| Formula | Space group | Case | Method | Remark | Result |
|---|---|---|---|---|---|
| clean monoclinic HfO2(-111) surface | - | surface Hf atom (bonded to 6 O, and to O of the adsorbate; 0.9 Å below the adsorbate-free surface's top heavy atom; one of 3 alike) beside reacted dicobalt hexacarbonyl tert-butylacetylene (rearranged), coverage 0.76 per nm² | r2SCAN ΔSCF on r2SCAN+rVV10 geometries | its lab check passed, but had no case like this; its calibration, in a metal, may not carry over; other products may be lower; less sure, as electrons probably drifted into a level that the hole pulls down; less sure for a transition metal in a compound | core-level Hf 4f7/2 binding energy (from the vacuum level of the adsorbate-free surface, calibrated to one measured line) 21.72 eV |
| quartz (SiO2) | No. 154 | Na_i–C_O, charge 0, spin 1/2, about C1 symmetry, nucleus: Si with 3 O at 1.61 to 1.64 Å and 1 C at 1.82 Å, 1.82 Å from the atom with the most spin | r2SCAN on HSE06 geometries | the isotropic part lacks core polarization | isotropic ²⁹Si hyperfine coupling a 45.2 MHz; axial ²⁹Si hyperfine coupling b (A∥ = a + 2b) -1.54 MHz |
| theta-Al2O3 | - | Hf_Al, on the Al site with 6 O neighbours at a mean 1.93 Å, net spin 0 μB at charge +1 and 1 μB at charge 0 | HISS | such barriers missed their lab check, and real ones can be far lower | classical capture barrier from the configuration-coordinate curves (electron capture at charge +1) 0.00 eV; Marcus capture barrier (electron capture at charge +1) 0.00 eV |
| HCOOH(ad) → CHOH(ad) + O(ad) on EtCp/Ir(211) (EtCp precoverage 1.6 × 10¹⁴ cm⁻²) | - | 1.82 nm² cell | harmonic transition-state theory on rev-vdW-DF2 | this method missed its lab check on clean surfaces' barriers; any barrier to entering the layer is left out | log10 of the reaction probability per collision from the gas (300 °C, if the layer doesn't block it) -0.7 |
| β-Si3N4 | No. 176 | H_i–V_N, on the N site with 3 Si neighbours at a mean 1.73 Å, net spin 0 μB at charge 0 and 1 μB at charge -1, in a metastable form at charge -1 | r2SCAN | one charge is never the lowest (negative U); such values missed their lab check | emission width at 0 K (hole capture at charge -1) 0.55 eV |
| a free-standing (111) film of 6 cation layers cut from polar orthorhombic (Pca21) HfO2 | - | polar axis c, 1×2 cell, with 2 × (OH⁻ added on the positive face and H⁺ added on the negative face), doped with 2 Al for Hf and 1 O vacancy per 90 Å² cell, dopants in the outermost cation layer at the polarization's positive face | LDA on r2SCAN+rVV10 geometries | not checked against measurements; includes a lasting rearrangement of the host; sensitive to the arrangement of H | change on doping in the vacuum-level step (polarization's positive face minus polarization's negative face) 0.19 eV |
| transfer of one hydrogen atom from NH3* to the surface, leaving NH2*, on Ru(10-15) initially covered with 1.8 Cp rings/nm² | - | 1.69 nm² cell | r2SCAN+rVV10//rev-vdW-DF2 | the same calculation in rev-vdW-DF2 missed its lab check on clean surfaces' barriers | activation barrier from the adsorbed reactant 0.86 eV; reverse activation barrier from the separately adsorbed products 1.66 eV |
| h-BN | - | Si_B–Si_B, at the measured lattice, charge +1, spin 1/2, about C1 symmetry, nucleus: N with 3 B at 1.44 to 1.45 Å, 3.77 Å from the atom with the most spin | HSE06 | - | principal ¹⁴N hyperfine value (smallest in size) 1.52 MHz; principal ¹⁴N hyperfine value (middle in size) 1.57 MHz; principal ¹⁴N hyperfine value (largest in size) 2.71 MHz; core-polarization part of the isotropic ¹⁴N hyperfine coupling -0.22 MHz |
| SiHCl3* → SiCl3* + H* on Si-terminated TaSi2(10-12) with 7.9 Si/nm² preadsorbed | - | 1.53 nm² cell | harmonic transition-state theory on optB88-vdW//rev-vdW-DF2 | the same calculation in rev-vdW-DF2 missed its lab check on clean surfaces' barriers | log10 of the forward rate constant in s⁻¹ (200 °C) 4.5; log10 of the forward rate constant in s⁻¹ (300 °C) 5.8; log10 of the forward rate constant in s⁻¹ (400 °C) 6.7; log10 of the backward rate constant in s⁻¹ (300 °C, per site at unit coverages) 5.9; log10 of the reaction probability per collision from the gas (300 °C) -5.2 |
| reaction chd* → cyclo[CH2CHCHCHCHCH]* + H* on Mo(110) precovered with 2.3 (EtCp) per nm² | - | 1.75 nm² cell, chd: 1,3-cyclohexadiene | RPBE//rev-vdW-DF2 | the clean surface's cell may differ in width | energy of the transition state less that on the clean surface, both relative to the gas 2.28 eV |
| a-TiO2(001) (a = anatase), initially bare, with 7.0 O per nm² each replaced by 2 F | - | reaction O(surface) + F2(g) → 2 F(surface) + 1/2 O2(g), 1.28 nm² cell | HSE06//r2SCAN+rVV10 | not checked against measurements; the starting surface has a lower form | mean reaction energy (from zero up to this coverage) -4.90 eV |
| amorphous InGaZnO_x (In/Ga/Zn molar ratio 2/1/1) | - | O atom (bonded to 1 In, 2 Ga and 1 Zn; to 2 In and 2 Ga without the defect; 2.81 Å from the defect) at two interstitial H from a split H2 (charge 0; as one H on metal and a hydroxyl; the metals nearest to either H are In at 1.7 Å, Zn at 2.5 Å, Ga at 2.6 Å, In at 2.6 Å and Ga at 3.0 Å) | r2SCAN | such values missed their lab check; a learned potential made the glass; the structure isn't a minimum in HSE06 | quadrupole coupling C_Q of ¹⁷O 3.52 MHz; field-gradient asymmetry η 0.44 |